Relaxed structures from a DFT study of Al on B's site next to C on B's site in BN (P63/mmc); at the measured lattice

They can include metastable forms, forms that only their symmetry keeps from distorting, and reference structures, such as a clean host or a free molecule. Many lattices were held, and may come from another functional. Learned potentials proposed many of the starting structures, and made any amorphous part.

A supercell with the defect (1 Al, 46 B, 1 C and 48 N atoms, net moment 1 μB), relaxed in r2SCAN:
96
Lattice="7.512 0 6.661 -7.512 0 6.661 0 -8.6741 -6.661" pbc="T T T"
B 0.029 -7.218 -5.065
B 3.732 -7.952 -1.66
B -3.77 -7.946 -1.651
N -2.52 -7.224 -1.66
N 2.486 -7.224 -1.655
B -1.27 -7.944 -1.645
B 1.231 -7.946 -1.644
N -0.017 -7.223 -1.642
B -2.519 -5.779 -1.636
B -0.02 -5.778 -1.63
B 2.478 -5.781 -1.634
N -1.269 -5.055 -1.634
N 1.234 -5.056 -1.624
B -1.269 -3.611 -1.628
B 1.232 -3.611 -1.625
N -0.016 -2.887 -1.63
N -3.731 -7.973 1.636
N 1.288 -7.982 1.613
N -6.23 -7.941 1.603
N 3.781 -7.94 1.577
N 6.287 -7.934 1.587
C -2.521 -7.256 1.611
B -4.983 -7.226 1.612
B 2.531 -7.228 1.605
B 5.034 -7.218 1.584
N -5.019 -5.784 1.584
N 2.563 -5.782 1.618
N 5.042 -5.774 1.59
B 3.796 -5.054 1.614
N 3.782 -3.609 1.65
N -2.492 -1.405 1.602
N 0.036 -1.405 1.627
B -1.227 -0.701 1.606
B 1.283 -0.706 1.621
N -1.266 -7.937 1.721
B -3.762 -5.098 1.733
B 2.522 -2.892 1.694
N 2.524 -1.444 1.653
B 0.05 -7.251 1.775
B 1.32 -5.078 1.807
N -3.72 -3.626 1.764
N 1.275 -3.61 1.798
B -2.481 -2.834 1.788
B 0.027 -2.836 1.812
N -2.61 -5.914 1.883
N 0.173 -5.871 2.027
N -1.233 -3.433 2.039
Al -1.256 -5.075 2.646
N -1.267 -5.056 4.717
B -2.553 -5.796 4.925
B 0.014 -5.795 4.949
B -1.269 -7.954 4.994
B 1.242 -7.952 5.018
N -2.522 -7.226 4.982
N -0.016 -7.225 5.009
N 2.489 -7.224 5.013
B 2.495 -5.781 5.035
N -3.775 -5.056 5.014
N 1.237 -5.055 5.032
N 3.741 -5.056 5.036
B -3.779 -3.608 5.022
B -1.268 -3.577 4.953
B 1.24 -3.608 5.034
B 3.741 -3.611 5.037
N -5.024 -2.888 5.032
N -2.52 -2.888 5.025
N -0.017 -2.887 5.036
N 2.487 -2.887 5.038
N 4.991 -2.887 5.029
B -5.024 -1.442 5.024
B -2.521 -1.435 5.03
B -0.017 -1.434 5.033
B 2.486 -1.442 5.023
B 4.99 -1.444 5.018
N -6.275 -0.719 5.019
N -3.771 -0.719 5.02
N -1.269 -0.718 5.024
N 1.235 -0.718 5.021
N 3.739 -0.72 5.009
N 6.244 -0.719 5.009
N 0.017 -5.775 8.259
B -1.225 -5.052 8.278
B 1.263 -5.053 8.265
N -1.227 -3.609 8.295
N 1.274 -3.608 8.303
B -2.479 -2.888 8.308
B 0.024 -2.882 8.309
B 2.542 -2.903 8.335
N 2.536 -1.456 8.284
N -2.481 -1.448 8.319
N 0.018 -1.436 8.321
B -3.735 -0.736 8.311
B -1.239 -0.711 8.339
B 1.286 -0.739 8.283
B 3.774 -0.706 8.252
B -0.016 -1.444 11.683

A supercell with the defect (1 Al, 46 B, 1 C and 48 N atoms, net moment 1 μB), relaxed in HSE06:
96
Lattice="7.512 0 6.661 -7.512 0 6.661 0 -8.6741 -6.661" pbc="T T T"
B 0.027 -7.219 -5.06
B 3.734 -7.951 -1.661
N -2.518 -7.223 -1.653
N 2.488 -7.224 -1.653
B -3.767 -7.945 -1.647
B -1.268 -7.943 -1.641
B 1.234 -7.945 -1.641
N -0.015 -7.222 -1.637
B -2.517 -5.778 -1.632
B -0.018 -5.777 -1.627
B 2.48 -5.78 -1.637
N -1.267 -5.054 -1.63
N 1.236 -5.055 -1.625
B -1.267 -3.611 -1.626
B 1.235 -3.61 -1.626
N -0.014 -2.886 -1.629
N -3.733 -7.975 1.645
N 1.287 -7.985 1.623
N -6.232 -7.942 1.609
N 3.779 -7.94 1.588
N 6.285 -7.933 1.594
C -2.525 -7.262 1.629
B -4.984 -7.228 1.62
B 2.529 -7.229 1.614
B 5.032 -7.219 1.593
N -5.023 -5.785 1.595
N 2.563 -5.783 1.626
N 5.04 -5.775 1.598
B 3.795 -5.054 1.62
N -2.495 -1.403 1.611
N 0.034 -1.404 1.632
B -1.229 -0.701 1.613
B 1.281 -0.706 1.626
N -1.271 -7.938 1.726
B -3.766 -5.101 1.739
N 3.78 -3.61 1.651
B 2.52 -2.892 1.694
N 2.522 -1.445 1.655
B 0.046 -7.255 1.774
B 1.321 -5.078 1.801
N -3.722 -3.627 1.765
N 1.274 -3.61 1.792
B -2.486 -2.832 1.786
B 0.027 -2.834 1.806
N -2.618 -5.92 1.888
N 0.173 -5.873 2.01
N -1.234 -3.431 2.021
Al -1.256 -5.073 2.622
N -1.265 -5.056 4.708
B -2.55 -5.794 4.914
B 0.015 -5.794 4.934
B -1.266 -3.577 4.937
B -1.267 -7.953 4.988
B 1.244 -7.951 5.014
N -2.52 -7.225 4.976
N -0.013 -7.225 4.997
N 2.491 -7.224 5.014
B 2.497 -5.78 5.03
N -3.773 -5.055 5.003
N 1.239 -5.055 5.018
N 3.743 -5.055 5.036
B -3.776 -3.607 5.012
B 1.242 -3.607 5.022
B 3.743 -3.61 5.035
N -5.022 -2.887 5.028
N -2.518 -2.887 5.011
N -0.014 -2.886 5.02
N 2.489 -2.887 5.032
N 4.994 -2.886 5.03
B -5.022 -1.441 5.023
B -2.519 -1.434 5.025
B -0.015 -1.434 5.028
B 2.488 -1.441 5.022
B 4.992 -1.443 5.018
N -6.273 -0.719 5.019
N -3.769 -0.718 5.021
N -1.266 -0.717 5.023
N 1.237 -0.717 5.021
N 3.741 -0.719 5.01
N 6.246 -0.718 5.008
N 0.014 -5.776 8.263
B -1.227 -5.053 8.282
B 1.26 -5.054 8.271
N -1.229 -3.609 8.296
N 1.272 -3.609 8.305
B -2.481 -2.889 8.309
B 0.022 -2.883 8.31
B 2.54 -2.904 8.338
N 2.534 -1.458 8.291
N -2.483 -1.45 8.321
N 0.016 -1.437 8.323
B -3.737 -0.737 8.315
B -1.241 -0.712 8.343
B 1.284 -0.741 8.29
B 3.771 -0.706 8.262
B -0.014 -1.443 11.682

A supercell with the defect (1 Al, 46 B, 1 C and 48 N atoms, net moment 1 μB), relaxed in PBEsol:
96
Lattice="7.512 0 6.661 -7.512 0 6.661 0 -8.6741 -6.661" pbc="T T T"
B 0.034 -7.231 -5.098
B 3.728 -7.94 -1.673
N 2.482 -7.213 -1.667
B -3.776 -7.935 -1.63
B -1.274 -7.932 -1.631
B 1.228 -7.935 -1.648
N -2.525 -7.212 -1.63
N -0.022 -7.212 -1.641
B -2.524 -5.766 -1.623
B -0.025 -5.766 -1.634
B 2.473 -5.768 -1.641
N -1.273 -5.043 -1.634
N 1.228 -5.043 -1.63
B -1.274 -3.599 -1.635
B 1.227 -3.599 -1.63
N -0.021 -2.875 -1.638
N 3.783 -7.952 1.543
N 6.292 -7.947 1.549
B 5.038 -7.231 1.547
N -6.222 -7.954 1.572
N -3.717 -7.981 1.642
N 1.287 -7.991 1.606
B -4.975 -7.238 1.605
B 2.531 -7.24 1.588
N -5.01 -5.795 1.596
N 2.563 -5.793 1.613
N 5.045 -5.787 1.56
B 3.798 -5.066 1.595
N 3.785 -3.621 1.637
N 2.53 -1.456 1.631
N -2.488 -1.419 1.575
N 0.04 -1.42 1.608
B -1.222 -0.715 1.576
B 1.287 -0.72 1.594
N -1.271 -7.944 1.74
C -2.518 -7.28 1.726
B 2.526 -2.904 1.688
B 0.05 -7.261 1.802
B -3.754 -5.11 1.751
B 1.324 -5.089 1.837
N -3.714 -3.64 1.768
N 1.28 -3.621 1.818
B -2.478 -2.845 1.79
B 0.033 -2.847 1.824
N -2.598 -5.936 1.906
N 0.181 -5.885 2.087
N -1.23 -3.44 2.062
Al -1.254 -5.077 2.702
N -1.269 -5.043 4.76
B -2.557 -5.78 4.921
B -1.273 -7.941 4.99
B 1.236 -7.94 5.026
N -2.526 -7.215 4.965
N -0.02 -7.214 5.017
N 2.484 -7.212 5.03
B 0.009 -5.781 4.971
N -3.783 -5.043 5.011
N 3.737 -5.043 5.049
B -3.784 -3.596 5.026
B -1.272 -3.565 4.974
B 1.238 -3.595 5.046
B 3.737 -3.598 5.039
N -5.03 -2.876 5.033
N -2.526 -2.876 5.035
N -0.02 -2.874 5.049
N 2.485 -2.875 5.041
N 4.988 -2.875 5.022
B -5.029 -1.43 5.03
B -2.526 -1.424 5.041
B -0.021 -1.423 5.041
B 2.482 -1.43 5.02
B 4.986 -1.432 5.007
N -3.776 -0.707 5.033
N -1.273 -0.706 5.036
N 1.231 -0.707 5.02
N 3.735 -0.708 4.997
N 6.24 -0.707 4.999
B 2.49 -5.768 5.051
N 1.235 -5.042 5.051
N 0.023 -5.787 8.236
B 3.778 -0.718 8.221
B -1.221 -5.065 8.252
B 1.268 -5.065 8.257
N -1.222 -3.621 8.277
N 1.279 -3.619 8.293
B -2.475 -2.902 8.295
B 0.028 -2.893 8.293
B 2.548 -2.916 8.325
N -2.476 -1.461 8.317
N 2.54 -1.469 8.263
N 0.021 -1.446 8.307
B -3.73 -0.75 8.299
B -1.235 -0.724 8.337
B 1.29 -0.749 8.266
B -0.021 -1.432 11.677
N 1.232 -0.708 11.681

A supercell with the defect (1 Al, 46 B, 1 C and 48 N atoms, net moment 1 μB), relaxed in RPBE:
96
Lattice="7.512 0 6.661 -7.512 0 6.661 0 -8.6741 -6.661" pbc="T T T"
B 0.036 -7.224 -5.069
B -3.777 -7.941 -1.654
B 1.225 -7.942 -1.657
B 3.725 -7.947 -1.677
N -2.527 -7.219 -1.655
N 2.479 -7.22 -1.673
B -1.276 -7.939 -1.647
N -0.024 -7.219 -1.648
B -2.526 -5.774 -1.629
B -0.027 -5.773 -1.627
B 2.471 -5.776 -1.638
N -1.275 -5.05 -1.622
N 1.226 -5.051 -1.62
B -1.276 -3.606 -1.623
B 1.225 -3.606 -1.621
N -0.023 -2.882 -1.628
N -3.719 -7.975 1.627
N 1.291 -7.984 1.591
N -6.221 -7.947 1.592
N 3.786 -7.945 1.556
N 6.294 -7.939 1.576
B -4.974 -7.23 1.607
B 2.534 -7.233 1.586
B 5.04 -7.224 1.572
N -5.009 -5.788 1.593
N 2.564 -5.786 1.604
N 5.047 -5.78 1.586
B 3.8 -5.059 1.607
N -2.485 -1.412 1.574
N 0.042 -1.414 1.606
N 2.531 -1.449 1.64
B -1.22 -0.708 1.585
B 1.289 -0.713 1.605
N -1.263 -7.938 1.714
C -2.513 -7.266 1.661
B -3.751 -5.101 1.732
N 3.787 -3.614 1.65
B 2.527 -2.898 1.692
B 0.054 -7.253 1.781
B 1.324 -5.083 1.823
N -3.711 -3.631 1.759
N 1.28 -3.615 1.808
B -2.474 -2.839 1.782
B 0.033 -2.843 1.815
N -2.59 -5.92 1.864
N 0.18 -5.877 2.07
N -1.228 -3.438 2.055
Al -1.257 -5.076 2.689
N -1.271 -5.05 4.758
B -2.559 -5.788 4.926
B -1.275 -7.949 4.991
B 1.235 -7.947 5.016
N -2.529 -7.222 4.97
N -0.022 -7.221 5.019
N 2.482 -7.219 5.011
B 0.007 -5.789 4.973
B 2.488 -5.775 5.044
N -3.784 -5.05 5.018
N 3.735 -5.051 5.044
B -3.786 -3.603 5.03
B -1.275 -3.572 4.979
B 3.735 -3.606 5.04
N -5.032 -2.883 5.033
N -2.528 -2.882 5.041
N 2.482 -2.882 5.041
N 4.985 -2.882 5.027
B -5.031 -1.437 5.019
B -2.528 -1.43 5.033
B -0.023 -1.429 5.037
B 2.48 -1.437 5.013
B 4.984 -1.439 5.006
N -3.778 -0.714 5.013
N -1.275 -0.713 5.023
N 1.229 -0.714 5.01
N 3.732 -0.715 4.99
N 6.238 -0.714 4.997
N 1.232 -5.049 5.057
B 1.235 -3.602 5.052
N -0.022 -2.881 5.058
B 3.781 -0.712 8.229
N 0.024 -5.78 8.269
B -1.219 -5.058 8.283
B 1.27 -5.058 8.276
N -1.22 -3.614 8.304
N 1.281 -3.612 8.313
B -2.473 -2.894 8.312
B 0.03 -2.887 8.314
B 2.55 -2.908 8.331
N -2.474 -1.454 8.321
N 2.542 -1.461 8.271
N 0.024 -1.44 8.318
B -3.728 -0.742 8.302
B -1.232 -0.717 8.335
B 1.292 -0.742 8.269
B -0.023 -1.439 11.677
N 1.231 -0.715 11.671
